Simulation summary

Crystal & Case & Method & Remark & Result \\
\hline
amorphous WO3 & reaction W-O + H2O → W-OH + H-O of one molecule with one W-O bond, at one 1.94 Å bond picked as typical, with the attacked W bonded to 6 O, and the leaving O to 2 W at an angle of 121° to the bond & r2SCAN+rVV10 & a learned potential made the glass; its cells are open ones, with large voids; the highest of 2 saddles; rough, as the saddle's unstable mode wasn't resolved; a higher saddle may lie on the way & zero-point correction to the transition-state energy (relative to the free gas and the empty glass) 0.10 eV \\
θ-TaN(0001) capped by a complete NH layer in place of the next N plane & reaction N-H* + MoO2Cl2 → N-MoO2Cl* + HCl (first ligand exchange), in-plane supercell area 0.89 nm² & r2SCAN+rVV10 & its electronic state is in doubt & zero-point correction to the transition-state energy (relative to the separated reactants) -0.15 eV; zero-point correction to the reaction energy (from the separated reactants to the separated products) -0.12 eV \\
Si$_4$O$_5$N$_2$ in non-crystalline form & reaction Si-N + HCl → Si-Cl + H-N of one molecule with one Si-N bond, cleavage of one typical 1.71 Å bond between the attacked Si (bonded to 1 O, 3 N) and N (bonded to 3 Si, at 113° and 119° to the cleaved bond) & r2SCAN+rVV10 & a learned potential made the glass; the highest of 2 saddles; the attacked bond doesn't fully break & zero-point correction to the transition-state energy (relative to the free gas and the empty glass) 0.02 eV \\
MgSiO$_3$ in non-crystalline form & reaction Mg-O + H2 → Mg-H + H-O of one molecule with one Mg-O bond, single representative site, r(Mg–O) = 2.21 Å, 5 O on the attacked Mg, 2 Si + 1 Mg on the leaving O, angles to the bond 90°/120° & r2SCAN+rVV10 & a learned potential made the glass; other bonds change too; the highest of 2 saddles & zero-point correction to the transition-state energy (relative to the free gas and the empty glass) 0.17 eV \\
GeO$_2$ in non-crystalline form & reaction Ge-O + HBr → Ge-Br + H-O of one molecule with one Ge-O bond, scission of a representative 1.75 Å bond, with 4 O around the attacked germanium and 2 Ge subtending 135° at the leaving oxygen & r2SCAN+rVV10 & a learned potential made the glass; other bonds change too; the highest of 2 saddles; rough, as the saddle's unstable mode wasn't resolved; the attacked bond doesn't fully break & zero-point correction to the transition-state energy (relative to the free gas and the empty glass) 0.15 eV \\
Si$_3$N$_4$ (amorphous, surface NH$_2$: 4.3 nm⁻², surface NH: 4.3 nm⁻²) & etch step (*N)SiF3 + HF(g) + H2O(g) → *NH + H2O(g) + SiF4(g) (HF breaking the last Si-N back bond, with H2O as the proton's relay; once the site has reacted with 2 HF), Si site with initial Si-F bond lengths of 1.58, 1.58 and 1.58 Å and Si-N of 1.67 Å, cleavage of the 1.67 Å bond, 1.16 nm² surface cell & r2SCAN+rVV10 & one patch of a glass that a learned potential made; one site of one small amorphous model; the surface is metastable, as it has a lower form & zero-point correction to the transition-state energy (relative to the separated reactants) 0.12 eV \\
organosilicate glass (SiCOH) with one methyl group to each Si (modelled as Si22C22O33H66) & reaction Si-O + H2S → Si-SH + H-O of one molecule with one Si-O bond, at one 1.63 Å bond picked as typical, with the attacked Si bonded to 3 O and 1 C, and the leaving O to 2 Si at an angle of 133° to the bond & r2SCAN+rVV10 & the glass is a bond-switching model; rough, as the saddle's unstable mode wasn't resolved & zero-point correction to the transition-state energy (relative to the free gas and the empty glass) 0.10 eV \\
As$_2$Se$_3$ in non-crystalline form & reaction As-As + H2 → As-H + H-As of one molecule with one As-As bond, at one 2.51 Å bond picked for a low transition state and as typical, with the attacked As bonded to 1 Se and 2 As, and the leaving As to 2 Se and 1 As at angles of 89° and 107° to the bond & r2SCAN+rVV10 & a learned potential made the glass; other bonds change too & zero-point correction to the transition-state energy (relative to the free gas and the empty glass) 0.05 eV \\
borophosphosilicate glass with three B and two P to 14 Si (modelled as Si28B6P4O75) & reaction B-O + HBr → B-Br + H-O of one molecule with one B-O bond, at one 1.38 Å bond picked as typical, with the attacked B bonded to 3 O, and the leaving O to 1 B and 1 P at an angle of 142° to the bond & r2SCAN+rVV10 & the glass is a bond-switching model; a higher saddle may lie on the way & zero-point correction to the transition-state energy (relative to the free gas and the empty glass) 0.05 eV \\
Si(111), with one Cl on each top Si atom & etch step (*Si)3SiCl + Br(g) → (*Si)2SiBrCl + *Si• (Br• breaking the Si-Si back bond), 1.15 nm² cell & r2SCAN+rVV10 & without the halogen atom's spin-orbit coupling & zero-point correction to the transition-state energy (relative to the separated reactants) -0.01 eV; zero-point correction to the adsorption energy before reaction 0 eV; zero-point correction to the reaction energy (from the separated reactants to the product) 0.01 eV \\
SiO$_2$ glass with six Si atoms per OH group (represented by Si$_{36}$O$_{75}$H$_6$) & reaction Si-OH + HBr → Si-Br + H2O of one molecule with one Si-OH bond, at one 1.62 Å bond selected for low product energy, attacked Si coordinated by 4 O, leaving O by 1 H and 1 Si, Si–O–H angle 118° & r2SCAN+rVV10 & the glass is a bond-switching model; rough, as the saddle's unstable mode wasn't resolved & zero-point correction to the transition-state energy (relative to the free gas and the empty glass) 0.16 eV \\
TiO$_2$ in non-crystalline form & reaction Ti-O + CH3OH → Ti-OCH3 + H-O of one molecule with one Ti-O bond, a single typical 1.97 Å bond between the attacked Ti (bound to 6 O) and the leaving O (bound to 3 Ti, angles to the bond 102° and 145°) & r2SCAN+rVV10 & a learned potential made the glass; other bonds change too; the attacked bond doesn't fully break & zero-point correction to the transition-state energy (relative to the free gas and the empty glass) 0.04 eV; zero-point correction to the reaction energy (from the free gas and the empty glass) 0.13 eV \\
HfSiO$_4$ in non-crystalline form & reaction Hf-O + CH3OH → Hf-OCH3 + H-O of one molecule with one Hf-O bond, single representative site, r(Hf–O) = 2.19 Å, 7 O on the attacked Hf, 1 Si + 2 Hf on the leaving O, angles to the bond 87°/136° & r2SCAN+rVV10 & a learned potential made the glass; other bonds change too; the attacked bond doesn't fully break & zero-point correction to the transition-state energy (relative to the free gas and the empty glass) -0.01 eV; zero-point correction to the reaction energy (from the free gas and the empty glass) 0.09 eV \\
clean GaAs(001)(2×4)-β2 & reaction Sb(CH3)3(g) → Sb(CH3)2* + CH3* (dissociative adsorption) at the two atoms of one dimer (bare As and bare As), top dimer, 2.55 nm² surface cell & r2SCAN+rVV10 & - & zero-point correction to the transition-state energy (relative to the separated reactants) -0.06 eV; zero-point correction to the reaction energy (from the separated reactants to the product) 0.03 eV \\